With PBEsol ΔSCF on r2SCAN+rVV10 geometries, we obtain for a surface Al atom (bonded to 5 O; 1.4 Å below the adsorbate-free surface's top heavy atom) beside the adsorbed product of the step O-MoCl4* + H2O → O-MoCl3(OH)* + HCl (earlier: MoCl5 binds at O-H and loses Cl as HCl) on hydroxyl-terminated α-Al2O3(0001) at a bridging OH coverage of 15.3 nm⁻² (adsorption density 0.73 nm⁻²) (remark: its lab check passed, but had no case like this; its calibration, in a metal, may not carry over; the product may have lower forms) a core-level Al 2p3/2 binding energy (from the vacuum level of the adsorbate-free surface, calibrated to one measured line) of 77.66 eV.